Compound; Symmetry; System; Theory; Formation energy [eV]
IrCo4Al5; Cmmm, orthorhombic; neutral aluminum vacancy defect (VAl) (next to 6 Al and 8 Co), 40-atom simulation cell, with respect to the elemental phases; DFT-PBEsol; 3.4